First-principles data

| crystal | system | functional | remark | result |
|---|---|---|---|---|
| amorphous mixed oxide of indium, gallium and zinc in the atomic proportions 2:1:2 | O atom (bonded to 3 In and 1 Zn at 1.96 to 2.25 Å), melt-quench model no. 4, without defects | r²SCAN with semicore states | such values missed their lab check; a learned potential made the glass | ¹⁷O QCC (C_Q) -1.73 MHz |
| Si | migration of the $\mathrm{Sb_{Si}}$–$\mathrm{V_{Si}}$ pair, path: the lowest for long-range travel, charge -1 | HSE06 | a rival form or path lies close; the same calculation in r2SCAN missed its lab check | pressure derivative of the migration barrier, dE_m/dP -2.9 Å^3; lowest slope of migration energy vs. tensile biaxial strain in the (001) plane among hop orientations -130 meV/%; dE_m/dε for in-plane biaxial strain, (001) plane (ε > 0 in tension, max. over orientations) 98 meV/%; lowest (signed) strain coefficient of the migration energy among orientations, under uniaxial tension along [110] -61 meV/%; highest change in migration barrier per unit tensile strain over all orientations, uniaxial stress along [110] 50 meV/% |